Calculated properties

crystal	space group	method	remark	energy of mixing from CsAsF6 and CsBiF6 in the R-3 structure [meV/atom]
Cs3BiAs2F18	P-3	DFT (LDA)	-	2.685
Cs3Bi2AsF18	P-3	SCAN	doubtful: it includes the strain energy of another functional's geometry	2.349